At the DFT (r2SCAN) level, Nb4BeC2 (No. 63) shows a clean-limit London penetration depth (r2SCAN, with any spin-orbit correction) of 76 nm, a coherence length ξ of the defect-free superconductor from r2SCAN, with any correction for spin-orbit interaction of 2195 nm, a λ × mean-squared phonon energy from r2SCAN (SOC correction included, if any) of 534 meV² and an α²F-weighted log-average phonon energy from r2SCAN, including any correction for SOC of 26.8 meV.